Simulation summary

r2SCAN+rVV10 gives the etch step ClF3(g) → Cl (on 3 Rh) + 2 F (each on 1 Rh) + F (on 3 Rh) (ClF3 breaking its Cl-F bond) on pristine Rh(111) surface (cell area 0.99 nm²) (remark: not checked against measurements; r2SCAN+rVV10's magnetism here may be an artefact) a reaction energy (from the separated reactants to the product) of -8.23 eV.
HSE06 on r2SCAN geometries predicts that a Ga atom (neighbours O at 1.82, 1.83 and 1.86 Å; nearest metal Ga at 3.03 Å; 1.84 Å from the defect) with the most spin in its sphere at an O vacancy (charge +1; the missing O was bonded to 3 Ga; nearest metals Ga at 1.7 Å, Ga at 1.8 Å, Ga at 1.9 Å, Zn at 3.5 Å and Zn at 3.5 Å) in amorphous In-Ga-Zn oxide (In:Ga:Zn = 1:3:2) (remark: not checked against measurements; a learned potential made the glass; this method's Ga and In couplings were 30 to 70% too small in two measured radicals; the isotropic part lacks core polarization; this form is never the stable one in HSE06) has an isotropic ⁶⁹Ga hyperfine coupling of 1034 MHz, a principal ⁶⁹Ga hyperfine value (smallest in size) of 973 MHz, a principal ⁶⁹Ga hyperfine value (middle in size) of 974 MHz and a principal ⁶⁹Ga hyperfine value (largest in size) of 1155 MHz.